Simulation summary

## Ge₂Te₅Y₂ (P3̄m1, trigonal), neutral Te vacancy (next to 3 Ge and 3 Y), 36-atom cell
rev-vdW-DF2 results
average outward displacement of the defect's nearest neighbors: -0.234 Å
maximum change in position of a host atom: 0.597 Å

## C₃Mo₂SiTi₂ (P6₃/mmc, hexagonal)
DFT (PBE) results
N(E) within ~0.4 eV of EF: 0.454 states/eV per atom